Computed values

Within r²SCAN, AgAu2Mg8 in C2/m is found to have an interband ε2 at 0.5 eV of 135, an interband ε2 at 0.75 eV of 76, an interband ε2 at 1 eV of 50, an interband ε2 at 1.25 eV of 35, an interband ε2 at 1.5 eV of 25 and an interband ε2 at 2 eV of 13.